First-principles data

## e + YCl$_2$(NCO) → Cl + YCl(NCO)+ + 2e (dissociative ionization, gas phase)
ωB97M-V//ωB97X-D3(BJ) results
remark: not checked against measurements
thermochemical threshold at 0 K: 11.78 eV

## gas-phase dissociative electron attachment e⁻ + AsH(iPr) → AsH⁻ + iPr
B2GP-PLYP-D3(BJ)//ωB97X-D3(BJ) results
remark: not checked against measurements
thermochemical threshold at 0 K: 1.29 eV